Computed values

orthorhombic Cu2PbTeSe2(101) (Imm2) was studied in r²SCAN, where its r2SCAN-calculated energy of nondissociative adsorption of CO2 equals -0.14 eV.
Within r²SCAN, tetragonal GaTa(101) (P4/mmm) is found to have a r2SCAN-calculated energy of nondissociative adsorption of CO2 of -0.79 eV.